Within PET-OMat-S (machine-learned potential), CaCu5-type LaNi5 is found to have a formation energy of -0.28 eV atom⁻¹. In experiments on it, the formation enthalpy is -159 kJ/mol (298 K, aluminium solution calorimetry).